DFT results

[HSE06 on r2SCAN geometries] a-InGaZnO4, O atom (bonded to 3 In and 1 Zn; 3.08 Å from the defect) at interstitial H (charge +1; as a hydroxyl; nearest metals Ga at 2.3 Å, Zn at 2.6 Å, In at 2.8 Å, In at 2.9 Å and In at 3.0 Å) (remark: such values missed their lab check; a learned potential made the glass; includes a lasting rearrangement of the glass): ¹⁷O quadrupole coupling constant (C_Q) = -1.68 MHz
[transition-state theory on HSE06-D3(BJ)//r2SCAN+rVV10] α-cristobalite SiO2(101) with 4.9 F per nm², etch step (*O)SiF3 + CF2(g) → SiF3-CF2-*O (CF2 inserting into the Si-O back bond; once the site has reacted with 2 HF), 1.63 nm² cell (remark: r2SCAN+rVV10 missed its lab check on barriers): log10(r/s⁻¹) for barrier crossing per vacant site from the gas at 1 Torr and 25 °C = -9.9, log10(r/s⁻¹) for barrier crossing per vacant site from the gas at 1 Torr and 250 °C = -5.5, log10(r/s⁻¹) for barrier crossing per vacant site from the gas at 1 Torr and 600 °C = -3.0, log10 of the elementary-step rate constant in s⁻¹ from the adsorbed state at T = 25 °C = -5.6, log10 of the elementary-step rate constant in s⁻¹ from the adsorbed state at T = 250 °C = 1.4, log10 of the elementary-step rate constant in s⁻¹ from the adsorbed state at T = 600 °C = 5.1
[r2SCAN + T-matrix and Boltzmann transport] 4H-CSi, sodium on the silicon site, 1×10²⁰ cm⁻³ defects of charge -3 on quasi-cubic Si sites of the 4H lattice, mean over crystal directions, ignoring scattering by free carriers (remark: this method missed its lab check on dopants that give free carriers; the defect's scattering is probably a little low): κph at T = 200 K = 403 W/m-K, κph at T = 400 K = 159 W/m-K, κph at T = 600 K = 104 W/m-K
[r2SCAN-D4/SMD//B3LYP-D4 with 12 explicit outer waters] aqueous-phase ligand exchange [Co(C6H4O2)(H2O)4] + C6H4O2²⁻ → [Co(C6H4O2)2]²⁻ + 4 H2O, ligand, in any protonation state: catecholate (remark: the same calculation in ωB97M-V/SMD missed its lab check; the method's mean absolute error on like measurements is 1.9 log units): log10 of the complex formation constant at 25 °C = 3.3
[ωB97M-V//PBE0-D3(BJ)] gas-phase reaction Nb(OMe)5 → NbH(OMe)4 + HCHO (remark: not checked against measurements): ΔH(298 K) of reaction = 203.9 kJ/mol, ΔG_rxn at 298 K and 1 bar = 157 kJ/mol, ΔG_rxn at 500 K and 1 bar = 125 kJ/mol, ΔG_rxn at 700 K and 1 bar = 93 kJ/mol
[r2SCAN molecular dynamics] HfO2(-111) (monoclinic, fluorinated, 18.3 F/nm²), one impact of a neutral 5 eV F atom, incident along the normal, on a line that passes 1.14 Å from F 1.0 Å above the top and 1.30 Å from Hf 0.5 Å below the top, slab at 0 K (remark: one trajectory, not a mean): largest depth attained by F along the inward normal from the uppermost host atom (negative above it) = -0.58 Å, minimum projectile–F distance along the trajectory = 1.58 Å, minimum projectile–Hf distance along the trajectory = 1.82 Å, minimum projectile–O distance along the trajectory = 1.73 Å
[PBEsol on rescaled r2SCAN geometries] tetragonal Al2Cu (space group I4/mcm), F bound to the Cu vacancy, fluorine absorbed from gaseous F2 at a site bordered by 2 Al, counting the cost of creating the vacancy by moving one Cu to its elemental phase (remark: not checked against measurements; a site further from the vacancy may bind it more): heat of solution without zero-point correction = -1.66 eV, zero-point-corrected dissolution energy (zero-point term from r²SCAN) = -1.64 eV
[optB88-vdW//rev-vdW-DF2] CpH adsorbed on Si-terminated CoSi2(111) (remark: the same calculation in rev-vdW-DF2 missed its lab check): adsorbate binding energy (negative = attractive) = -0.95 eV, formation energy w.r.t. CH4(g) + H2(g) = 5.02 eV
[PW6B95-D3(BJ)//ωB97X-D3(BJ)] addition channel of the gas-phase MoOCl3 + NH3 reaction leading to Mo(NH2)(OH)Cl3 (remark: not checked against measurements): H(TS) − H(separated reactants) at 298 K on the doublet (S = 1/2) surface = 97.5 kJ/mol
[HISS] beta-Ga2O3 (space group C2/m), carbon interstitial defect, spin-polarized, total moment 0 μB at charge state 0 and 1 μB at charge state -1, not the lowest-energy structure but a metastable one at charge state 0: ΔQ in the one-dimensional configuration coordinate diagram (0/-1) = 7.69 amu^½ Å, maximum displacement of any atom between the q = 0 and q = -1 geometries = 1.34 Å
[r2SCAN on HSE06 geometries] hexagonal La2O3, oxygen vacancy adjacent to an oxygen vacancy, charge -3, spin 3/2, on the O site with 4 La at a mean 2.39 Å and the O site with 4 La at a mean 2.39 Å, about C2h symmetry, nucleus: La with 7 O at 2.37 to 2.78 Å, 3.8 Å from the atom with the most spin, mean of 2 alike (remark: hardly checked against measurements for such a metal; the ground state is unsure; the orbital term is left out, and may be large; the isotropic part lacks core polarization): A_iso(¹³⁹La) = -39.4 MHz, ¹³⁹La dipolar hyperfine term A_dip (A∥ = A_iso + 2A_dip) = -3.40 MHz
[DFT-LDA] P42/nmc HfO2 containing 6.25 cation% La, 6.25 cation% Sc and compensating vacancies on 3.12% of O sites, fully relaxed Hf28La2Sc2O62 supercell, one special quasi-random structure (remark: the same calculation in r2SCAN+rVV10 missed its lab check; the tetragonal cell is distorted, and is tetragonal only on average): energy relative to the polar orthorhombic Pca2_1 phase = -19.7 meV per formula unit
[r2SCAN meta-GGA] amorphous InGaZnO_x (In/Ga/Zn molar ratio 3/1/2), O atom (bonded to 1 In, 1 Ga and 2 Zn; 2.71 Å from the defect) at an O vacancy holding one H (charge +1; as H on metal; the missing O was bonded to 3 In; nearest metals In at 2.1 Å, In at 2.2 Å, In at 2.6 Å, Zn at 3.3 Å and Zn at 3.5 Å) (remark: not checked against measurements; a learned potential made the glass; without the cell's charged background, about 0.2 eV higher per unit of positive charge; with the core hole its sign may differ): O 1s XPS binding energy shift (initial-state approximation) referenced to the mean of all O sites in the defect-free film = 0.66 eV, defect-induced initial-state shift in the O 1s binding energy of the same atom = 0.01 eV
[ωB97X-D3(BJ)] gaseous MoCp(CO)2⁺, triplet, cation of: dicarbonyl(cyclopentadienyl)molybdenum (remark: a ground state's spin is unsure): vibrational zero-point energy = 2.767 eV
[r2SCAN+rVV10] ZrO2:Ca (Pca2₁, 3.12% cation-site substitution, 1.56% of O sites vacant for charge balance), (001)-oriented film at +1% epitaxial strain, biaxial, one Zr31CaO63 special quasirandom structure, uniform switching in which polar layers become spacers and vice versa: average anion displacement during polarization switching, measured against the cations = 0.519 Å, path-averaged Z* per anion = -1.93 e
[r2SCAN+rVV10] HfO2:Co (Pca2₁, 3.12% cation-site substitution, 1.56% of O sites vacant for charge balance), fully relaxed, one Hf31CoO63 SQS, uniform shift-across (SA) switching path through Pbcm, O passing through the cation planes (remark: not checked against measurements): transition-state energy for polarization switching, relative to the initial polar state = 159.0 meV per formula unit, ΔE between final and initial polarization states, E_final − E_initial, with dopants kept on their original sites = 0.0 meV per formula unit, Ps = ΔP/2 along the c axis = 66.8 μC/cm2
[ωB97M-V//ωB97X-D3(BJ)] gaseous Co(OAc)2, name: bis(acetato)cobalt (remark: an electronic state is unsure): energy change of the cation on relaxation from the neutral geometry = -0.92 eV
[a collision-limit estimate on PBE0-D3(BJ)] gas-phase reaction SiMe3(acac) → SiMe2(acac) + Me, acac: acetylacetonato (remark: not checked against measurements): log10 of the upper-bound first-order rate constant (s⁻¹) in the high-pressure limit at 200 °C = -1.5, log10 of the upper-bound first-order rate constant (s⁻¹) in the high-pressure limit at 300 °C = 1.8, log10 of the upper-bound first-order rate constant (s⁻¹) in the high-pressure limit at 400 °C = 4.2
[ωB97M-V//ωB97X-D3(BJ)] gaseous BH2(OH2), name: aquadihydridoboron: B 2p contribution to the orbital from which the electron is removed in vertical ionisation = 78 %, B 2s contribution to the orbital from which the electron is removed in vertical ionisation = 9 %, O 2p contribution to the orbital from which the electron is removed in vertical ionisation = 4 %, hole-orbital weight outside the occupied free-atom shells (vertical ionization) = 7 %, root-mean-square radius of the orbital emptied on vertical ionisation = 1.5 Å
[LAK on r2SCAN geometries] amorphous In-Ga-Zn oxide (In:Ga:Zn = 2:1:1), O atom (neighbours Ga at 1.87 Å (which has 4 O), Ga at 1.88 Å (4 O), In at 2.12 Å (4 O); 2.82 Å from the defect) at an O vacancy (charge +1; the missing O was bonded to 1 In, 1 Ga and 1 Zn; nearest metals Ga at 1.7 Å, In at 1.9 Å, Zn at 2.0 Å, Ga at 3.2 Å and Zn at 3.5 Å) (remark: a learned potential made the glass; this form is never the stable one in HSE06): atomic s spin population ρs in the PAW sphere = 0.006 electrons, p-electron spin moment of the atom within its PAW sphere = 0.049 electrons
[r2SCAN meta-GGA] Ca/Si co-substituted wurtzite GaN with cation-site fractions of 8.33% Ca and 8.33% Si, (0001) thin film under +2% biaxial strain, one quasirandom Ga40Ca4Si4N48 supercell, monodomain state (remark: not checked against measurements): stiffness tensor element c11 = 284 GPa, stiffness tensor element c12 = 98 GPa, stiffness tensor element c13 = 94 GPa, stiffness tensor element c33 = 304 GPa, stiffness tensor element c44 = 89 GPa
[ωB97M-V//ωB97X-D3(BJ)] gaseous GaS, name: gallium monosulfide (remark: not checked against measurements): ionisation energy (vertical) = 9.29 eV, adiabatic ionization energy (AIE) = 8.84 eV, vertical electron affinity (VEA) = 2.70 eV, vertical detachment energy (VDE) of the anion = 2.74 eV
[transition-state theory on optB88-vdW//r2SCAN+rVV10] bare Cu(111), HfCl4 adsorbed on a full inhibitor layer of butanethiol (bound by BuSH → C4H9S* + ½ H2; 6.1 per nm²), 1.48 nm² cell, gas at 10 Pa (remark: not checked against measurements; with estimated vibrations): log10(θ) at adsorption-desorption equilibrium for the intact molecule, 250 °C, reactions ignored = -9.2
[PBEsol + transition-state theory with r2SCAN vibrations] Al3Ta (space group I4/mmm), stoichiometric crystal, D022 structure (remark: the same calculation in r2SCAN missed its lab check on diffusion in compounds; a lower path may exist): activation energy for net-transport (non-tracer) diffusion of Ta in the basal plane at 300 °C = 4.01 eV, base-10 logarithm of the in-plane (basal) diffusion coefficient of Ta for net transport rather than tracer motion, in cm²/s, at 100 °C = -54.8, base-10 logarithm of the in-plane (basal) diffusion coefficient of Ta for net transport rather than tracer motion, in cm²/s, at 300 °C = -35.9, base-10 logarithm of the in-plane (basal) diffusion coefficient of Ta for net transport rather than tracer motion, in cm²/s, at 400 °C = -30.7
[optB88-vdW//rev-vdW-DF2] CH2CH on CH/Ru(0001) at a precoverage of 9.8 CH/nm², A = 1.02 nm² (remark: the same calculation in rev-vdW-DF2 missed its lab check on clean surfaces): formation energy w.r.t. CH4(g) + H2(g) = 1.59 eV, change in adsorption energy relative to the clean surface (positive = weaker binding) = 0.27 eV
[r2SCAN-D4//ωB97X-D3(BJ)] vapor-phase Ir(NH2)3 splitting into neutral Ir(NH2)2 and NH2 fragments (remark: not checked against measurements; includes a large, rough spin-orbit shift): BDE at 0 K = 3.41 eV
[CCSD(T)//ωB97X-D3(BJ)] gaseous PO2H, name: hydridodioxophosphorus (remark: not checked against measurements): ionisation energy (vertical) = 12.91 eV, adiabatic ionization energy (AIE) = 12.42 eV, adiabatic electron affinity EA_ad = 1.17 eV, vertical detachment energy (VDE) of the anion = 2.14 eV
[HSE06 hybrid DFT] +2 charge state of the peroxide created when holes self-trap in amorphous 2:3:1 In-Ga-Zn oxide, on atoms within a few Å of an O site at the top of the valence band, originally bonded to Ga at 1.79 Å, In at 2.06 Å (remark: a learned potential made the glass; not checked against measurements, and a related check on crystals missed; a single hole may be bound too weakly; one site in one model; includes a lasting rearrangement of the glass): effective Hubbard correlation energy U of the defect = -0.88 eV
[DFT (PBEsol)] (100) 180° DW in polar Pca21-phase ZrO2, with the tetragonal pattern reversed and the polar layers in register, strained across the polar axis by +1.5% along a and 0% along b (remark: not checked against measurements): σDW = 257.2 mJ/m², collective domain-wall motion barrier (one step, O crossing the cation plane) = 24.8 mJ/m², ΔP across the wall, with O crossing the cation plane = 134.8 μC/cm2
[rev-vdW-DF2//r2SCAN+rVV10] amorphous Ta2O5 with 4.7 OH per nm², reaction HfCl4 → HfCl3* + Cl*, 1.27 nm² cell (remark: r2SCAN+rVV10 missed its lab check on barriers; an unconfirmed saddle; one patch of a glass that a learned potential made; the slab has a lower form): energy barrier with respect to the adsorbed state = 0.72 eV, apparent barrier (transition state vs. separated reactants) = -1.12 eV
[TASK] N on O's site with added H near the interface of amorphous Al2O3 on amorphous InGaZn4O7, 6.4 Å into the amorphous InGaZn4O7 from interface 1 (remark: one site in one model; a metastable level in HSE06; the glass itself may hold the carrier; includes a wider rearrangement of the stack; its depth differs with its charge; the same calculation in HSE06 missed its lab check): thermodynamic charge-state transition energy (+3/+2) measured from the valence band top of amorphous InGaZn4O7 = 0.31 eV
[transition-state theory on rev-vdW-DF2//r2SCAN+rVV10] pristine Mo(110), reaction Mo(NtBu)2(NMe2)2 → Mo(NtBu)(NMe2)2* + NtBu* (Mo(NtBu)2(NMe2)2 = bis(tert-butylimido)bis(dimethylamido)molybdenum) at a full inhibitor layer of ethanol (bound by EtOH → C2H5O* + ½ H2; 5.9 per nm²), less one molecule per cell,, supercell area 1.54 nm², p_gas = 10 Pa (remark: not checked against measurements; a higher saddle may lie on the way; a lower path may exist; from a constrained structure, not a true saddle; the reference layer relaxed to a lower form; with estimated vibrations): log10 of the surface reaction rate constant relative to the adsorbed state, k in s⁻¹, T = 250 °C = -31.9